Calculations on Cu substituting for Au (6-fold site) in Ni3Au3Te8 (space group R-3m) (1 in 6) with PET-MAD-S 1.6 (machine-learned potential) yield a ΔE_sub of 0.0 eV.
Calculations on a tungsten dopant on a titanium site in Al2Ni4ScTi (space group P4/mmm, tetragonal) (sublattice concentration 1/4) with BEEF-vdW yield a ΔE_sub of 1.6 eV.